First-principles data

Formula & Case & Functional & Remark & Result \\
\hline
wurtzite GaN containing 16.7 at.% yttrium relative to total cations & (0001) film at -2% biaxial strain, one quasi-random Ga40Y8N48 cell, uniform polarization reversal through the layered hexagonal structure & HSE06 on r2SCAN+rVV10 geometries & not checked against measurements & switching barrier 514.3 meV per formula unit \\
charge-compensated Gd/Sc co-doped polar orthorhombic HfO$_{2}$ (Pca2_1) with Gd on 3.12% and Sc on 3.12% of cation sites and vacancies on 1.56% of O sites & stress-free, one quasi-random Hf30GdScO63 cell, uniform polarization reversal with the polar and spacer layers swapping roles & PBEsol & not checked against measurements; another path to the same state is lower & switching barrier 95.6 meV per formula unit \\
charge-compensated Y/Sc co-doped polar orthorhombic Hf$_{0.5}$Zr$_{0.5}$O$_{2}$ (Pca2_1) with Y on 3.12% and Sc on 3.12% of cation sites and vacancies on 1.56% of O sites & stress-free, one quasi-random Hf15Zr15YScO63 cell, uniform polarization reversal with oxygen crossing the cation planes, through Pbcm & LDA & not checked against measurements & switching barrier 147.8 meV per formula unit; energy of the reversed state relative to the start, with the dopants left in place 3.2 meV per formula unit; spontaneous polarization (half the charge switched along c) 66.4 μC/cm² \\
polar o-ZrO$_{2}$ with 3.12% of the cations replaced by Be and 1.56% of the O sites left vacant as compensation & stress-free, one quasi-random Zr31BeO63 cell, uniform polarization reversal with the polar and spacer layers swapping roles & PBEsol & not checked against measurements & switching barrier 23.7 meV per formula unit; energy of the reversed state relative to the start, with the dopants left in place -6.3 meV per formula unit; spontaneous polarization (half the charge switched along c) 47.0 μC/cm² \\
wurtzite AlN co-doped with Mg (12.5% of cation sites) and Hf (12.5% of cation sites) & stress-free, one quasi-random Al36Mg6Hf6N48 cell, uniform polarization reversal through the layered hexagonal structure & LDA & not checked against measurements & switching barrier 85.8 meV per formula unit; energy of the reversed state relative to the start, with the dopants left in place -7.0 meV per formula unit; spontaneous polarization (half the charge switched along c) 118.7 μC/cm² \\
wurtzite Ga$_{0.75}$Sc$_{0.25}$N containing 16.7 at.% gadolinium relative to total cations & stress-free, one quasi-random Ga28Sc12Gd8N48 cell, uniform polarization reversal through the layered hexagonal structure & r2SCAN+rVV10 & not checked against measurements & switching barrier 181.2 meV per formula unit; energy of the reversed state relative to the start, with the dopants left in place -4.6 meV per formula unit \\
Sc- and F-doped o-Hf$_{0.5}$Zr$_{0.5}$O$_{2}$ (Pca2₁), Sc on 6.25% of cation sites and F on 3.12% of anion sites & stress-free, one quasi-random Hf15Zr15Sc2O62F2 cell, uniform polarization reversal through the tetragonal structure & LDA & not checked against measurements & switching barrier 58.6 meV per formula unit; energy of the reversed state relative to the start, with the dopants left in place 8.0 meV per formula unit; spontaneous polarization (half the charge switched along c) 53.8 μC/cm² \\
polar orthorhombic (Pca21) HfO2 with Ca on 3.12% of the cation sites and compensating vacancies on 1.56% of the O sites & (111) film at -3% biaxial strain, one quasi-random Hf31CaO63 cell, uniform polarization reversal with oxygen crossing the cation planes, through Pbcm & r²SCAN & not checked against measurements & switching barrier 150.5 meV per formula unit; energy of the reversed state relative to the start, with the dopants left in place 1.0 meV per formula unit; spontaneous polarization (half the charge switched along c) 66.1 μC/cm² \\
polar Pca2₁ phase of HfO$_{2}$ with 12.5 cat.% Te & stress-free, one quasi-random Hf28Te4O64 cell, lowest unconstrained path found for polarization reversal in 32 formula units & r2SCAN+rVV10 & not checked against measurements & switching barrier 62.7 meV per formula unit \\
polar Pca2₁ phase of HfO$_{2}$ with 12.5 cat.% Sn & stress-free, one quasi-random Hf28Sn4O64 cell, lowest unconstrained path found for polarization reversal in 32 formula units & r²SCAN & not checked against measurements; the saddle is unconfirmed & switching barrier 22.8 meV per formula unit \\
wurtzite AlN containing 16.7 at.% indium relative to total cations & (0001) film at +1% biaxial strain, one quasi-random Al40In8N48 cell, lowest unconstrained path found for polarization reversal in 48 formula units & PBEsol & not checked against measurements & switching barrier 89.2 meV per formula unit \\
Lu,Nb-codoped polar orthorhombic ZrO$_{2}$ (Pca2₁) with 3.12% Lu and 3.12% Nb on the cation sites & stress-free, one quasi-random Zr30LuNbO64 cell, lowest unconstrained path found for polarization reversal in 32 formula units & r²SCAN & not checked against measurements & switching barrier 34.3 meV per formula unit \\
wurtzite GaN containing 50 at.% scandium relative to total cations & (0001) film at +3% biaxial strain, one quasi-random Ga24Sc24N48 cell, uniform polarization reversal through the layered hexagonal structure & LDA & not checked against measurements & switching barrier 41.5 meV per formula unit; energy of the reversed state relative to the start, with the dopants left in place 1.9 meV per formula unit \\
polar o-HfO$_{2}$ with 3.12% of the cations replaced by Mg and 1.56% of the O sites left vacant as compensation & (001) film at -2% biaxial strain, one quasi-random Hf31MgO63 cell, uniform polarization reversal with oxygen crossing the cation planes, through Pbcm & HSE06 on r2SCAN+rVV10 geometries & not checked against measurements & switching barrier 157.5 meV per formula unit \\
charge-compensated La/Sc co-doped polar orthorhombic Hf$_{0.5}$Zr$_{0.5}$O$_{2}$ (Pca2_1) with La on 6.25% and Sc on 6.25% of cation sites and vacancies on 3.12% of O sites & stress-free, one quasi-random Hf14Zr14La2Sc2O62 cell, uniform polarization reversal with oxygen crossing the cation planes, through Pbcm & r²SCAN & not checked against measurements; the polar phase is strongly distorted & switching barrier 157.5 meV per formula unit; energy of the reversed state relative to the start, with the dopants left in place 56.0 meV per formula unit; spontaneous polarization (half the charge switched along c) 72.2 μC/cm² \\
polar orthorhombic (Pca21) Hf0.5Zr0.5O2 with Ce on 6.25% of the cation sites & (111) film at +1% biaxial strain, one quasi-random Hf15Zr15Ce2O64 cell, uniform polarization reversal through the tetragonal structure & HSE06 on r2SCAN+rVV10 geometries & not checked against measurements & switching barrier 45.3 meV per formula unit \\
wurtzite AlN with Li on 4.17% of the cation sites and Ti on 8.33% of the cation sites & stress-free, one quasi-random Al42Ti4Li2N48 cell, lowest unconstrained path found for polarization reversal in 48 formula units & LDA & not checked against measurements & switching barrier 70.4 meV per formula unit \\
polar orthorhombic (Pca21) Hf0.5Zr0.5O2 with Mg on 3.12% of the cation sites and compensating vacancies on 1.56% of the O sites & (111) film at 0% biaxial strain, one quasi-random Zr16Hf15MgO63 cell, uniform polarization reversal with the polar and spacer layers swapping roles & PBEsol & not checked against measurements & switching barrier 55.3 meV per formula unit; energy of the reversed state relative to the start, with the dopants left in place 18.7 meV per formula unit; spontaneous polarization (half the charge switched along c) 50.7 μC/cm² \\
polar Pca2₁ phase of ZrO$_{2}$ with 9.38 cat.% Ce & stress-free, one quasi-random Zr29Ce3O64 cell, uniform polarization reversal with the polar and spacer layers swapping roles & r2SCAN+rVV10 & not checked against measurements & switching barrier 25.8 meV per formula unit; energy of the reversed state relative to the start, with the dopants left in place 0.0 meV per formula unit; spontaneous polarization (half the charge switched along c) 49.0 μC/cm² \\
Al- and F-doped o-HfO$_{2}$ (Pca2₁), Al on 3.12% of cation sites and F on 1.56% of anion sites & stress-free, one quasi-random Hf31AlO63F cell, uniform polarization reversal with oxygen crossing the cation planes, through Pbcm & LDA & not checked against measurements & switching barrier 155.9 meV per formula unit; energy of the reversed state relative to the start, with the dopants left in place 0.1 meV per formula unit; spontaneous polarization (half the charge switched along c) 68.9 μC/cm² \\
polar o-Hf$_{0.5}$Zr$_{0.5}$O$_{2}$ with 6.25% of the cations replaced by Dy and 1.56% of the O sites left vacant as compensation & stress-free, one quasi-random Hf15Zr15Dy2O63 cell, lowest unconstrained path found for polarization reversal in 32 formula units & r²SCAN & not checked against measurements & switching barrier 41.7 meV per formula unit \\
polar Pca2₁ phase of ZrO$_{2}$ with 3.12 cat.% Te & stress-free, one quasi-random Zr31TeO64 cell, uniform polarization reversal with the polar and spacer layers swapping roles & HSE06 on r2SCAN+rVV10 geometries & not checked against measurements; the band's highest image may be no saddle; may be too low, as this method's own top may lie elsewhere; another path to the same state is lower & switching barrier 50.1 meV per formula unit \\
wurtzite GaN with compensating vacancies on 4.17% of the cation sites and compensating vacancies on 4.17% of the N sites & stress-free, Ga46N46 cell, lowest unconstrained path found for polarization reversal in 48 formula units & r²SCAN & not checked against measurements & switching barrier 83.2 meV per formula unit \\
Hf$_{0.5}$Zr$_{0.5}$O$_{2}$, polar orthorhombic phase (Pca21) & (001) film at -2% biaxial strain, one quasi-random Hf16Zr16O64 cell, uniform polarization reversal through the tetragonal structure & HSE06 on r2SCAN+rVV10 geometries & not checked against measurements & switching barrier 60.9 meV per formula unit \\
polar o-Hf$_{0.5}$Zr$_{0.5}$O$_{2}$ with 6.25% of the cations replaced by Sc and 1.56% of the O sites left vacant as compensation & (111) film at 0% biaxial strain, one quasi-random Hf15Zr15Sc2O63 cell, uniform polarization reversal with the polar and spacer layers swapping roles & r2SCAN+rVV10 & not checked against measurements & switching barrier 53.2 meV per formula unit; energy of the reversed state relative to the start, with the dopants left in place 12.7 meV per formula unit; spontaneous polarization (half the charge switched along c) 50.1 μC/cm²; spontaneous polarization (normal to the film) 29.1 μC/cm² \\
wurtzite Ga$_{0.75}$Sc$_{0.25}$N containing 16.7 at.% lanthanum relative to total cations & stress-free, one quasi-random Ga28Sc12La8N48 cell, lowest unconstrained path found for polarization reversal in 48 formula units & PBEsol & not checked against measurements & switching barrier 32.4 meV per formula unit \\
polar o-ZrO$_{2}$ with 6.25% of the cations replaced by Al and 1.56% of the O sites left vacant as compensation & stress-free, one quasi-random Zr30Al2O63 cell, lowest unconstrained path found for polarization reversal in 32 formula units & HSE06 on r2SCAN+rVV10 geometries & not checked against measurements & switching barrier 22.1 meV per formula unit \\
wurtzite AlN co-doped with Ca (4.17% of cation sites) and V (2.08% of cation sites) & stress-free, one quasi-random Al45Ca2VN48 cell, lowest unconstrained path found for polarization reversal in 48 formula units & LDA & not checked against measurements & switching barrier 87.6 meV per formula unit \\
wurtzite Al$_{0.75}$Sc$_{0.25}$N containing 16.7 at.% lanthanum relative to total cations & (0001) film at +1% biaxial strain, one quasi-random Al28Sc12La8N48 cell, uniform polarization reversal through the layered hexagonal structure & r2SCAN+rVV10 & not checked against measurements & switching barrier 263.5 meV per formula unit; energy of the reversed state relative to the start, with the dopants left in place -6.6 meV per formula unit; spontaneous polarization (half the charge switched along c) 98.7 μC/cm² \\
wurtzite GaN co-doped with Ca (16.7% of cation sites) and Ta (8.33% of cation sites) & stress-free, one quasi-random Ga36Ca8Ta4N48 cell, uniform polarization reversal through the layered hexagonal structure & r2SCAN+rVV10 & not checked against measurements & switching barrier 321.7 meV per formula unit; energy of the reversed state relative to the start, with the dopants left in place 16.4 meV per formula unit; spontaneous polarization (half the charge switched along c) 122.9 μC/cm² \\
polar orthorhombic (space group No. 29, Pca2_1) HfO$_{2}$ containing W on 12.5% of cation sites and compensating cation-site vacancies on 6.25% of cation sites & stress-free, one quasi-random Hf26W4O64 cell, uniform polarization reversal with the polar and spacer layers swapping roles & r2SCAN+rVV10 & not checked against measurements & switching barrier 32.5 meV per formula unit; energy of the reversed state relative to the start, with the dopants left in place 4.7 meV per formula unit; spontaneous polarization (half the charge switched along c) 43.1 μC/cm² \\
polar orthorhombic (Pca21) HfO2 with Zr on 25% of the cation sites, with the dopants filling adjacent cation planes in turn, normal to the polar phase's b axis & stress-free, Hf24Zr8O64 cell, lowest unconstrained path found for polarization reversal in 32 formula units & PBEsol & not checked against measurements & switching barrier 60.8 meV per formula unit \\